[DFT-HSE06] hexagonal lanthanum sesquioxide, (N_O–Va_La) defect complex, charge +1, spin 1/2, on the O site with 4 La at a mean 2.39 Å, about C1 symmetry, nucleus: La with 7 O at 2.36 to 2.67 Å, 3.93 Å from the atom with the most spin (remark: the isotropic part lacks core polarization): principal ¹³⁹La hyperfine value (smallest in size) = 5.24 MHz, principal ¹³⁹La hyperfine value (middle in size) = 5.52 MHz, principal ¹³⁹La hyperfine value (largest in size) = 10.3 MHz